Simulation summary

compound, symmetry, case, theory, remark, result
TiWAl6, P4/mmm, -, PET-OMAD-S (machine-learned potential), -, second-order elastic constant C44 91.04 GPa
ordered In0.5Al1.5O3, R3, -, LDA, doubtful: it includes the strain energy of another functional's geometry, ΔE_f -2.9 eV atom⁻¹
YAlN2, P3m1, same cell size and shape as InAlN2, PW91, -, calculated band gap E_g 1.9 eV
SnS2, -, 2D form, PET-OMAD-S (machine-learned potential), without LO-TO splitting, highest Γ-point phonon frequency 351 cm-1